Compound; Space group; Case; Theory; Remark; Result
CuPdPtHf; #119; +1.6% biaxial strain in the (001) plane; AM05; doubtful; strain energy per atom 6.131 meV/atom
SrRaSTe; #160; +1% uniaxial strain along [0001]; r2SCAN+rVV10; -; "strain energy per atom 0.484 meV/atom; uniaxial stress (+ tensile, − compressive) 0.443 GPa"
TiSi3C4; Amm2; +1% biaxial strain in the (001) plane; PET-OMat-S (machine-learned potential); -; "strain energy per atom 2.178 meV/atom; average in-plane stress (tensile positive) 3.065 GPa"
zinc-blende ZnS; F-43m; +2% uniaxial strain along [110]; PBEsol; -; "strain energy per atom 2.108 meV/atom; uniaxial stress (+ tensile, − compressive) 1.855 GPa"